[HSE06 hybrid DFT] trigonal ThCu₂P₂ in P3̄m1, trigonal: calculated least direct gap = 0.96 eV, calculated band gap with spin-orbit coupling = 0.32 eV